{"formula": "Co3Hf3Ge2Si", "sg": "P-6", "xc": "RPBE", "remark": "doubtful: it includes the strain energy of another functional's geometry", "formation energy [eV per atom]": -0.62}
{"formula": "Sn2Si", "sg": "Imm2", "xc": "PET-OMAD-S (machine-learned potential)", "formation energy [eV per atom]": 0.11}
{"formula": "thorutite (Ti2ThO6)", "case": "+3% strain applied along the [001] axis", "xc": "DFT-LDA", "remark": "doubtful", "mean electron effective mass [electron masses]": 1.70}
{"formula": "CdMn3Se4", "sg": "P3m1", "case": "+2.4% biaxial strain in the (0001) plane", "xc": "DFT (PBE)", "net magnetic moment [μB per atom]": 1.88}
{"formula": "Sc3Ga2AlN6", "sg": "Cm", "xc": "SevenNet-l3i5+D3(BJ) (machine-learned potential)", "remark": "without LO-TO splitting", "highest zone-center phonon frequency [cm⁻¹]": 717}
{"formula": "AlGa2As3", "sg": "P3m1", "xc": "HSE06 hybrid DFT", "calculated smallest direct gap [eV]": 1.615}
{"formula": "layered perovskite Ti3La2Na2O10", "case": "pressure: 8 GPa", "xc": "r2SCAN meta-GGA", "calculated band gap [eV]": 2.51, "measured": "Ti3La2Na2O10 (I4/mmm) at ambient pressure: band gap 3.5 eV (powder)"}
{"formula": "HfSn3O8", "sg": "P-42m", "xc": "PW91", "calculated band gap [eV]": 1.92}
{"formula": "ordered PtSn0.5Si0.5", "sg": "Pmc21", "xc": "DFT (PBEsol)", "formation energy [eV per atom]": -0.57}
{"formula": "Cd2AsH", "sg": "P4/mmm", "xc": "DFT (PBEsol)", "density of states within about 0.2 eV of the Fermi level [states/eV per atom]": 0.249, "mean Fermi velocity [10⁵ m/s]": 7.854, "shear modulus (Hill average) [GPa]": 13.17, "Young's modulus (Hill average) [GPa]": 37.18, "elastic constant C11 [GPa]": 84.48, "elastic constant C12 [GPa]": 77.96}
{"formula": "LiPF6", "sg": "R-3", "case": "+3% equibiaxial strain in (0001)", "xc": "DFT (PBE)", "strain normal to the (0001) plane [%]": -1.329}
{"formula": "Sc2Ge2Te5", "sg": "P-3m1", "xc": "DFT-LDA", "hole mass (harmonic mean over directions) [m_e]": 0.747}
{"formula": "AlLa3", "sg": "Pm-3m", "xc": "SevenNet-l3i5 (machine-learned potential)", "volume [Å³ per atom]": 30.8}
{"formula": "ordered In0.5Al0.5P", "sg": "P-4m2", "case": "-1% strain applied along the [001] axis", "xc": "GFN1-xTB (tight binding)", "energy relative to the unstrained cell [meV/atom]": 0.365, "uniaxial stress, positive in tension [GPa]": -0.484}
{"formula": "BiKF6", "sg": "P42/mcm", "xc": "HSE06@PBE", "calculated smallest direct gap [eV]": 5.223}
{"formula": "Al4P3As", "sg": "I-42m", "xc": "r2SCAN meta-GGA", "mean electron effective mass [electron masses]": 0.31}
{"formula": "VNbTa2O10", "sg": "Pmm2", "xc": "DFT (PBEsol)", "volume [Å³ per atom]": 11.9}
{"formula": "Sr2HfTiO6", "sg": "P4/mmm", "case": "at 9 GPa", "xc": "DFT (PBEsol)", "change in volume [%]": -4.437}
{"formula": "HgPbSe2", "case": "2D slab", "xc": "DFT-LDA", "hole mass (harmonic mean over directions) [m_e]": 0.090}
{"formula": "Pb2ScTaO6", "sg": "P4/mmm", "case": "at 4 GPa", "xc": "SevenNet-0 (machine-learned potential)", "volume [Å³ per atom]": 13.5}
{"formula": "V3Se4", "sg": "C2/m", "xc": "DFT (PBEsol)", "net magnetic moment [μB per atom]": 0.28}
{"formula": "ordered SnS1.5Se0.5", "sg": "P2/m", "xc": "LDA+SOC", "remark": "doubtful: it includes the strain energy of another functional's geometry", "formation energy [eV per atom]": -0.47}
{"formula": "ordered Cd0.5Zn0.5O", "sg": "P3m1", "xc": "DFT (PBE)", "formation energy [eV per atom]": -1.18}
{"formula": "ZnCdTe2", "sg": "P-4m2", "case": "+1.2% biaxial strain in the (001) plane", "xc": "PBEsol+D3(BJ)+U", "energy relative to the unstrained cell [meV/atom]": 1.352, "mean in-plane stress, positive in tension [GPa]": 0.599}
{"formula": "AuIn2Ag", "sg": "Cmmm", "xc": "r2SCAN meta-GGA", "remark": "doubtful: it includes the strain energy of another functional's geometry", "formation energy [eV per atom]": 0.03}
{"formula": "NbTaRb2O6", "sg": "Pmm2", "case": "pressure: 20 GPa", "xc": "HSE06@PBE", "calculated smallest direct gap [eV]": 3.762}
{"formula": "PtSnTe4", "sg": "P2/m", "case": "+2.4% strain applied along the [010] axis", "xc": "DFT (PBEsol)", "lattice constant a [Å]": 5.333, "lattice constant b [Å]": 4.229, "lattice constant c [Å]": 7.219, "density [g/cm³]": 8.406, "mean distance to the nearest neighbour [Å]": 2.765, "shortest distance from Te to its first shell of neighbours [Å]": 2.714}
{"formula": "Sn5CdS6", "sg": "Pm", "xc": "rVV10", "mean distance from the S site to its 3 nearest neighbours [Å]": 2.739}
{"formula": "WTi", "sg": "Cmmm", "case": "+0.8% equibiaxial strain in (010)", "xc": "EAM (force field)", "volume [Å³ per atom]": 17.0}
{"formula": "BiAg4", "sg": "Ccce", "case": "pressure: 1.5 GPa", "xc": "DFT (PBEsol)", "calculated band gap [eV]": 0.00}
{"formula": "ordered AlAs0.5Sb0.5", "sg": "P-4m2", "xc": "DFT (PBE)", "formation energy [eV per atom]": -0.30}
{"formula": "SnHf3O8", "sg": "Immm", "xc": "DFT (PBEsol)", "lowest optical phonon at the zone centre (negative if imaginary) [cm⁻¹]": 56.00, "mean electronic relative permittivity": 4.710, "long-wavelength refractive index (mean over directions)": 2.170}